Relaxed structures from a DFT study of the ligand transfer F* + Si(CH3)3(OCH3) → OCH3* + SiF(CH3)3, which hands OCH3 to a top Zn atom (originally bonded to 4 F and 1 O) on fluorinated wurtzite ZnO(10-10), with 11.9 F per nm²

They can include metastable forms and reference structures, such as a clean host or a free molecule. Learned potentials proposed many of the starting structures, and made any amorphous part.

A slab (C4F32H12O49SiZn64), relaxed in r2SCAN+rVV10 with the first 72 atoms held:
162
Lattice="12.232 0 0 -5.4269 10.9622 0 0 0 30" pbc="T T F"
F 7.604 2.604 6
F 3.189 5.344 6
F -1.225 8.085 6
F 6.592 10.825 6
F 5.708 0.108 6.566
F 1.293 2.848 6.566
F 9.11 5.589 6.566
F 4.696 8.329 6.566
Zn 0.763 1.065 7.164
Zn 8.58 3.806 7.164
Zn 4.166 6.546 7.164
Zn -0.249 9.287 7.164
Zn 6.806 1.475 7.353
Zn 2.391 4.216 7.353
Zn -2.023 6.957 7.353
Zn 5.794 9.697 7.353
O 2.419 0.333 7.753
O 10.237 3.073 7.753
O 5.822 5.814 7.753
O 1.407 8.554 7.753
F 8.484 0.379 7.923
F 4.069 3.119 7.923
F -0.345 5.86 7.923
F 7.472 8.6 7.923
O 11.643 0.29 8.563
Zn 10.093 1.431 8.645
O 7.228 3.031 8.563
Zn 5.678 4.171 8.645
O 2.813 5.771 8.563
Zn 1.264 6.912 8.645
O -1.601 8.512 8.563
Zn -3.151 9.652 8.645
Zn 3.641 1.34 8.679
Zn -0.774 4.081 8.679
Zn 7.043 6.822 8.679
Zn 2.629 9.562 8.679
F 5.519 0.695 8.988
F 1.105 3.436 8.988
F 8.922 6.176 8.988
F 4.507 8.917 8.988
Zn 12.2 0.006 10.413
Zn 7.785 2.747 10.413
Zn 3.371 5.487 10.413
Zn -1.044 8.228 10.413
O 9.46 1.704 10.505
O 5.045 4.444 10.505
O 0.63 7.185 10.505
O -3.784 9.925 10.505
O 3.331 1.725 10.573
O -1.083 4.466 10.573
O 6.734 7.206 10.573
O 2.319 9.947 10.573
Zn 6.114 0.017 10.766
Zn 1.699 2.757 10.766
Zn -2.716 5.498 10.766
Zn 5.102 8.238 10.766
Zn 9.171 0.023 11.44
Zn 10.832 2.724 11.447
Zn 4.756 2.763 11.44
Zn 0.342 5.504 11.44
Zn 6.417 5.465 11.447
Zn -4.073 8.244 11.44
Zn 2.002 8.205 11.447
Zn -2.412 10.946 11.447
O 0.27 1.677 11.48
O 6.446 1.766 11.519
O 8.087 4.417 11.48
O 2.031 4.507 11.519
O -2.384 7.247 11.519
O 3.673 7.158 11.48
O -0.742 9.898 11.48
O 5.433 9.988 11.519
O 2.484 0.294 13.341
O 8.663 0.385 13.308
Zn 0.809 1.345 13.348
O 10.312 3.041 13.345
O 4.238 3.133 13.308
Zn 8.616 4.047 13.335
O 5.873 5.77 13.34
O -0.148 5.866 13.332
Zn 4.18 6.796 13.349
O 7.668 8.613 13.306
Zn -0.197 9.544 13.344
Zn 6.987 1.407 13.373
Zn 2.554 4.156 13.384
Zn -1.82 6.892 13.368
O 1.475 8.494 13.363
Zn 5.992 9.629 13.358
Zn 7.323 6.849 14.008
Zn 2.907 9.592 14.046
Zn 3.909 1.383 14.058
Zn -0.51 4.132 14.113
O 5.55 0.343 14.2
O 1.129 3.083 14.236
O 8.957 5.815 14.155
O 4.552 8.563 14.18
O 11.674 0.338 14.303
O 7.269 3.066 14.34
O 2.829 5.82 14.347
O -1.53 8.543 14.347
Zn 10.001 1.371 14.401
Zn 5.585 4.098 14.416
Zn -3.205 9.573 14.404
Zn 1.147 6.843 14.504
F 6.775 7.501 15.808
F 2.311 10.272 15.83
F 3.327 2.016 15.852
F -1.134 4.775 15.894
Zn 9.231 5.443 16.038
Zn 0.108 0.031 16.117
Zn 1.44 2.744 16.146
Zn 4.9 8.175 16.051
Zn 0.427 10.932 16.091
Zn 7.919 2.794 16.196
Zn 3.454 5.501 16.202
Zn -0.924 8.278 16.228
O -3.778 9.861 16.245
O 9.48 1.659 16.263
O 5.02 4.366 16.261
O 0.626 7.146 16.392
F -2.601 7.242 16.761
F 5.311 9.945 16.845
F 6.312 1.726 16.893
F 1.86 4.494 16.88
O 8.016 4.472 17.023
O 3.756 7.152 17.035
O -0.804 9.964 17.044
O 0.329 1.613 17.077
Zn 9.078 0.089 17.431
Zn 8.014 8.313 17.431
Zn 4.627 2.82 17.474
Zn 10.896 2.337 17.636
Zn 6.346 5.199 17.605
Zn 2.106 7.887 17.624
Zn -2.475 10.694 17.611
Zn 0.14 5.696 17.779
F 2.64 9.657 18.245
F 3.54 1.466 18.296
F -0.642 4.006 18.303
F 6.907 6.964 18.254
H 9.577 5.272 18.544
F 9.881 1.186 18.819
F 5.463 3.952 18.813
F -3.366 9.409 18.798
F 1.54 6.509 18.862
H 0.086 9.183 19.09
O -1.189 6.579 19.22
C -2.428 5.862 19.425
H -3.238 6.567 19.608
C 0.322 8.888 20.119
H 1.398 8.745 20.209
H -2.338 5.174 20.27
Si -0.647 7.393 20.641
H 0.052 9.743 20.744
H -2.802 8.587 20.963
H 1.221 5.859 21.174
C -2.158 7.953 21.576
C 0.308 6.181 21.674
H -0.289 5.296 21.907
H -2.755 7.133 21.978
H -1.817 8.552 22.425
H 0.583 6.644 22.626

A slab (C4F32H12O49SiZn64), relaxed in r2SCAN+rVV10 with the first 72 atoms held:
162
Lattice="12.232 0 0 -5.4269 10.9622 0 0 0 30" pbc="T T F"
F 7.604 2.604 6
F 3.189 5.344 6
F -1.225 8.085 6
F 6.592 10.825 6
F 5.708 0.108 6.566
F 1.293 2.848 6.566
F 9.11 5.589 6.566
F 4.696 8.329 6.566
Zn 0.763 1.065 7.164
Zn 8.58 3.806 7.164
Zn 4.166 6.546 7.164
Zn -0.249 9.287 7.164
Zn 6.806 1.475 7.353
Zn 2.391 4.216 7.353
Zn -2.023 6.957 7.353
Zn 5.794 9.697 7.353
O 2.419 0.333 7.753
O 10.237 3.073 7.753
O 5.822 5.814 7.753
O 1.407 8.554 7.753
F 8.484 0.379 7.923
F 4.069 3.119 7.923
F -0.345 5.86 7.923
F 7.472 8.6 7.923
O 11.643 0.29 8.563
Zn 10.093 1.431 8.645
O 7.228 3.031 8.563
Zn 5.678 4.171 8.645
O 2.813 5.771 8.563
Zn 1.264 6.912 8.645
O -1.601 8.512 8.563
Zn -3.151 9.652 8.645
Zn 3.641 1.34 8.679
Zn -0.774 4.081 8.679
Zn 7.043 6.822 8.679
Zn 2.629 9.562 8.679
F 5.519 0.695 8.988
F 1.105 3.436 8.988
F 8.922 6.176 8.988
F 4.507 8.917 8.988
Zn 12.2 0.006 10.413
Zn 7.785 2.747 10.413
Zn 3.371 5.487 10.413
Zn -1.044 8.228 10.413
O 9.46 1.704 10.505
O 5.045 4.444 10.505
O 0.63 7.185 10.505
O -3.784 9.925 10.505
O 3.331 1.725 10.573
O -1.083 4.466 10.573
O 6.734 7.206 10.573
O 2.319 9.947 10.573
Zn 6.114 0.017 10.766
Zn 1.699 2.757 10.766
Zn -2.716 5.498 10.766
Zn 5.102 8.238 10.766
Zn 9.171 0.023 11.44
Zn 10.832 2.724 11.447
Zn 4.756 2.763 11.44
Zn 0.342 5.504 11.44
Zn 6.417 5.465 11.447
Zn -4.073 8.244 11.44
Zn 2.002 8.205 11.447
Zn -2.412 10.946 11.447
O 0.27 1.677 11.48
O 6.446 1.766 11.519
O 8.087 4.417 11.48
O 2.031 4.507 11.519
O -2.384 7.247 11.519
O 3.673 7.158 11.48
O -0.742 9.898 11.48
O 5.433 9.988 11.519
O 2.483 0.294 13.34
O 8.663 0.385 13.307
Zn 0.809 1.345 13.348
O 10.313 3.041 13.344
O 4.238 3.132 13.307
Zn 8.617 4.047 13.335
O 5.872 5.77 13.339
O -0.148 5.866 13.332
Zn 4.18 6.797 13.35
O 7.667 8.613 13.305
Zn -0.198 9.544 13.344
Zn 6.987 1.408 13.373
Zn 2.555 4.156 13.384
Zn -1.821 6.892 13.368
O 1.475 8.494 13.362
Zn 5.991 9.63 13.358
Zn 7.323 6.85 14.006
Zn 2.906 9.592 14.046
Zn 3.908 1.383 14.058
Zn -0.509 4.132 14.113
O 5.549 0.344 14.2
O 1.13 3.084 14.236
O 8.957 5.815 14.154
O 4.552 8.563 14.179
O 11.674 0.339 14.304
O 7.269 3.067 14.34
O 2.829 5.82 14.348
O -1.53 8.543 14.347
Zn 10.001 1.371 14.401
Zn 5.585 4.098 14.415
Zn -3.206 9.574 14.404
Zn 1.147 6.844 14.504
F 6.775 7.501 15.807
F 2.31 10.274 15.828
F 3.324 2.01 15.855
F -1.136 4.775 15.892
Zn 9.228 5.442 16.04
Zn 0.106 0.033 16.12
Zn 1.439 2.745 16.146
Zn 4.9 8.174 16.05
Zn 0.427 10.933 16.09
Zn 7.916 2.795 16.197
Zn 3.454 5.498 16.201
Zn -0.923 8.276 16.228
O -3.78 9.862 16.243
O 9.478 1.661 16.263
O 5.019 4.362 16.26
O 0.628 7.145 16.392
F -2.602 7.243 16.76
F 5.311 9.945 16.844
F 6.312 1.725 16.896
F 1.861 4.493 16.883
O 8.015 4.473 17.028
O 3.76 7.149 17.035
O -0.803 9.961 17.044
O 0.324 1.618 17.077
Zn 9.078 0.09 17.43
Zn 8.012 8.313 17.429
Zn 4.626 2.818 17.476
Zn 10.892 2.343 17.635
Zn 6.343 5.2 17.605
Zn 2.109 7.884 17.623
Zn -2.473 10.692 17.609
Zn 0.141 5.699 17.782
F 2.641 9.656 18.24
F 3.544 1.461 18.298
F -0.652 4.014 18.304
F 6.902 6.966 18.251
H 9.582 5.292 18.553
F 9.88 1.187 18.818
F 5.454 3.957 18.814
F -3.371 9.41 18.795
F 1.549 6.504 18.861
H 0.098 9.225 19.122
O -1.18 6.6 19.22
C -2.425 5.894 19.427
H -3.232 6.607 19.594
C 0.352 8.896 20.136
H 1.426 8.731 20.197
H -2.346 5.219 20.282
Si -0.636 7.409 20.645
H 0.114 9.738 20.79
H -2.766 8.645 20.96
H 1.232 5.883 21.192
C -2.146 7.987 21.571
C 0.304 6.184 21.677
H -0.291 5.287 21.87
H -2.769 7.177 21.952
H -1.802 8.564 22.435
H 0.549 6.624 22.647

A slab (C4F32H12O49SiZn64), relaxed in r2SCAN+rVV10 with the first 72 atoms held:
162
Lattice="12.232 0 0 -5.4269 10.9622 0 0 0 30" pbc="T T F"
F 7.604 2.604 6
F 3.189 5.344 6
F -1.225 8.085 6
F 6.592 10.825 6
F 5.708 0.108 6.566
F 1.293 2.848 6.566
F 9.11 5.589 6.566
F 4.696 8.329 6.566
Zn 0.763 1.065 7.164
Zn 8.58 3.806 7.164
Zn 4.166 6.546 7.164
Zn -0.249 9.287 7.164
Zn 6.806 1.475 7.353
Zn 2.391 4.216 7.353
Zn -2.023 6.957 7.353
Zn 5.794 9.697 7.353
O 2.419 0.333 7.753
O 10.237 3.073 7.753
O 5.822 5.814 7.753
O 1.407 8.554 7.753
F 8.484 0.379 7.923
F 4.069 3.119 7.923
F -0.345 5.86 7.923
F 7.472 8.6 7.923
O 11.643 0.29 8.563
Zn 10.093 1.431 8.645
O 7.228 3.031 8.563
Zn 5.678 4.171 8.645
O 2.813 5.771 8.563
Zn 1.264 6.912 8.645
O -1.601 8.512 8.563
Zn -3.151 9.652 8.645
Zn 3.641 1.34 8.679
Zn -0.774 4.081 8.679
Zn 7.043 6.822 8.679
Zn 2.629 9.562 8.679
F 5.519 0.695 8.988
F 1.105 3.436 8.988
F 8.922 6.176 8.988
F 4.507 8.917 8.988
Zn 12.2 0.006 10.413
Zn 7.785 2.747 10.413
Zn 3.371 5.487 10.413
Zn -1.044 8.228 10.413
O 9.46 1.704 10.505
O 5.045 4.444 10.505
O 0.63 7.185 10.505
O -3.784 9.925 10.505
O 3.331 1.725 10.573
O -1.083 4.466 10.573
O 6.734 7.206 10.573
O 2.319 9.947 10.573
Zn 6.114 0.017 10.766
Zn 1.699 2.757 10.766
Zn -2.716 5.498 10.766
Zn 5.102 8.238 10.766
Zn 9.171 0.023 11.44
Zn 10.832 2.724 11.447
Zn 4.756 2.763 11.44
Zn 0.342 5.504 11.44
Zn 6.417 5.465 11.447
Zn -4.073 8.244 11.44
Zn 2.002 8.205 11.447
Zn -2.412 10.946 11.447
O 0.27 1.677 11.48
O 6.446 1.766 11.519
O 8.087 4.417 11.48
O 2.031 4.507 11.519
O -2.384 7.247 11.519
O 3.673 7.158 11.48
O -0.742 9.898 11.48
O 5.433 9.988 11.519
O 2.492 0.299 13.346
O 8.623 0.342 13.324
Zn 0.807 1.32 13.34
O 10.24 2.981 13.267
O 4.261 3.148 13.307
O -0.199 5.843 13.32
O 5.909 5.817 13.348
O 1.434 8.474 13.327
O 7.665 8.612 13.32
Zn 6.983 1.424 13.372
Zn 8.624 4.106 13.373
Zn 2.596 4.182 13.366
Zn 4.222 6.845 13.353
Zn -1.867 6.896 13.396
Zn -0.223 9.543 13.351
Zn 5.992 9.646 13.382
Zn -0.52 4.057 13.936
Zn 3.909 1.402 14.049
Zn 7.364 6.858 14.102
Zn 2.858 9.559 14.061
O 5.542 0.35 14.208
O 1.155 3.095 14.159
O 4.544 8.6 14.221
O 7.241 3.096 14.315
O 2.858 5.847 14.324
O 8.986 5.815 14.312
O 11.685 0.356 14.356
Zn 9.979 1.353 14.384
Zn 5.581 4.151 14.414
Zn 1.142 6.817 14.438
O -1.572 8.564 14.36
Zn -3.248 9.605 14.445
F -1.44 4.066 15.652
F 3.306 2.107 15.831
F 6.733 7.617 15.847
F 2.063 9.835 15.878
Zn 1.429 2.841 16.062
Zn 4.87 8.308 16.128
Zn 0.373 10.943 16.093
Zn 0.109 0.209 16.226
O 9.37 1.624 16.213
Zn 7.86 2.82 16.162
Zn 3.487 5.659 16.189
Zn -0.92 8.254 16.216
O 5.007 4.466 16.256
Zn 9.393 5.408 16.263
O 0.577 7.06 16.285
O -3.812 9.965 16.286
F 6.23 1.757 16.849
F 1.894 4.579 16.891
F -2.594 7.272 16.875
O 3.601 7.327 17.035
F 5.355 10.048 16.974
O 0.198 1.897 17.061
O 8.017 4.445 17.071
O -0.773 9.911 17.095
Zn 10.765 2.796 17.381
Zn 4.58 2.88 17.418
Zn 2.001 8.281 17.458
Zn 7.986 8.364 17.459
Zn 9.221 0.322 17.63
Zn 6.377 5.197 17.639
Zn -2.428 10.652 17.658
F -1.3 4.79 17.889
Zn 0.42 5.824 17.86
F 3.532 1.481 18.259
F 6.906 6.975 18.267
F 2.697 9.959 18.334
F 9.956 1.693 18.788
F 5.338 4.015 18.809
F 0.969 7.455 18.846
F -3.425 9.463 18.836
H 1.692 2.985 19.064
H 2.82 4.346 19.383
O 0.799 4.79 19.574
C 1.894 3.856 19.687
H -2.212 5.88 19.846
H -1.062 7.224 20.045
C -1.463 6.319 20.505
H -1.445 3.037 20.745
H 2.004 3.53 20.721
Si -0.131 5.116 20.975
H -1.973 6.628 21.422
C -0.843 3.494 21.534
H -0.078 2.774 21.831
H 1.465 6.78 21.82
C 1.028 5.863 22.221
H -1.494 3.649 22.397
H 1.842 5.193 22.503
H 0.487 6.121 23.135

A slab (CF31H3O49Zn64), relaxed in r2SCAN+rVV10 with the first 72 atoms held:
148
Lattice="12.232 0 0 -5.4269 10.9622 0 0 0 30" pbc="T T F"
F 7.604 2.604 6
F 3.189 5.344 6
F -1.225 8.085 6
F 6.592 10.825 6
F 5.708 0.108 6.566
F 1.293 2.848 6.566
F 9.11 5.589 6.566
F 4.696 8.329 6.566
Zn 0.763 1.065 7.164
Zn 8.58 3.806 7.164
Zn 4.166 6.546 7.164
Zn -0.249 9.287 7.164
Zn 6.806 1.475 7.353
Zn 2.391 4.216 7.353
Zn -2.023 6.957 7.353
Zn 5.794 9.697 7.353
O 2.419 0.333 7.753
O 10.237 3.073 7.753
O 5.822 5.814 7.753
O 1.407 8.554 7.753
F 8.484 0.379 7.923
F 4.069 3.119 7.923
F -0.345 5.86 7.923
F 7.472 8.6 7.923
O 11.643 0.29 8.563
Zn 10.093 1.431 8.645
O 7.228 3.031 8.563
Zn 5.678 4.171 8.645
O 2.813 5.771 8.563
Zn 1.264 6.912 8.645
O -1.601 8.512 8.563
Zn -3.151 9.652 8.645
Zn 3.641 1.34 8.679
Zn -0.774 4.081 8.679
Zn 7.043 6.822 8.679
Zn 2.629 9.562 8.679
F 5.519 0.695 8.988
F 1.105 3.436 8.988
F 8.922 6.176 8.988
F 4.507 8.917 8.988
Zn 12.2 0.006 10.413
Zn 7.785 2.747 10.413
Zn 3.371 5.487 10.413
Zn -1.044 8.228 10.413
O 9.46 1.704 10.505
O 5.045 4.444 10.505
O 0.63 7.185 10.505
O -3.784 9.925 10.505
O 3.331 1.725 10.573
O -1.083 4.466 10.573
O 6.734 7.206 10.573
O 2.319 9.947 10.573
Zn 6.114 0.017 10.766
Zn 1.699 2.757 10.766
Zn -2.716 5.498 10.766
Zn 5.102 8.238 10.766
Zn 9.171 0.023 11.44
Zn 10.832 2.724 11.447
Zn 4.756 2.763 11.44
Zn 0.342 5.504 11.44
Zn 6.417 5.465 11.447
Zn -4.073 8.244 11.44
Zn 2.002 8.205 11.447
Zn -2.412 10.946 11.447
O 0.27 1.677 11.48
O 6.446 1.766 11.519
O 8.087 4.417 11.48
O 2.031 4.507 11.519
O -2.384 7.247 11.519
O 3.673 7.158 11.48
O -0.742 9.898 11.48
O 5.433 9.988 11.519
O 2.48 0.294 13.342
O 8.665 0.389 13.309
Zn 0.796 1.328 13.347
O 10.3 3.036 13.343
O 4.249 3.128 13.307
Zn 8.616 4.067 13.347
O 5.886 5.777 13.341
O -0.167 5.867 13.306
Zn 4.201 6.809 13.347
O 1.471 8.518 13.339
O 7.654 8.61 13.309
Zn -0.215 9.548 13.349
Zn 6.988 1.409 13.375
Zn 2.571 4.148 13.375
Zn -1.84 6.893 13.377
Zn 5.976 9.63 13.375
Zn 3.915 1.376 14.049
Zn 7.322 6.857 14.05
Zn -0.503 4.122 14.06
Zn 2.901 9.6 14.054
O 5.552 0.341 14.212
O 1.134 3.082 14.212
O 8.958 5.819 14.215
O 4.539 8.562 14.213
O 11.674 0.335 14.334
O 7.263 3.075 14.337
O 2.849 5.814 14.331
O -1.563 8.555 14.342
Zn 9.997 1.369 14.421
Zn 5.584 4.109 14.414
Zn 1.17 6.848 14.417
Zn -3.239 9.586 14.42
F 3.319 2.041 15.831
F 6.726 7.52 15.833
F 2.309 10.277 15.834
F -1.096 4.775 15.851
Zn 1.436 2.705 16.105
Zn 9.254 5.445 16.112
Zn 4.84 8.182 16.106
Zn 0.426 10.928 16.108
Zn 0.082 0.056 16.184
Zn 7.895 2.803 16.193
Zn 3.471 5.541 16.187
Zn -0.913 8.272 16.201
O 9.441 1.655 16.272
O 5.022 4.395 16.258
O 0.621 7.124 16.253
O -3.802 9.872 16.266
F 6.279 1.742 16.889
F 1.877 4.465 16.894
F -2.549 7.219 16.885
F 5.277 9.955 16.878
O 0.238 1.701 17.066
O 8.033 4.457 17.065
O 3.643 7.184 17.074
O -0.789 9.935 17.06
Zn 9.033 0.088 17.465
Zn 4.602 2.839 17.459
Zn 0.186 5.577 17.496
Zn 8.013 8.314 17.466
Zn 6.369 5.183 17.641
Zn -2.447 10.655 17.648
Zn 10.806 2.418 17.653
Zn 1.978 7.885 17.695
F 3.515 1.473 18.263
F -0.907 4.182 18.284
F 6.914 6.955 18.265
F 2.53 9.686 18.268
F 9.87 1.187 18.824
F 5.373 3.995 18.815
O 0.913 6.756 18.835
F -3.412 9.444 18.821
C 1.189 6.429 20.195
H 2.046 5.753 20.272
H 0.318 5.946 20.642
H 1.409 7.341 20.753
